First-principles data

When the point defect Au$_{\mathrm{i}}$ in zinc blende boron monophosphide is calculated with r²SCAN, the distance from the Au atom to its nearest neighbour, B (charge +1) is 2.01 Å, the distance from the Au atom to its nearest neighbour, B (charge 0) is 2.02 Å and the distance from the Au atom to its nearest neighbour, B (charge -1) is 1.95 Å.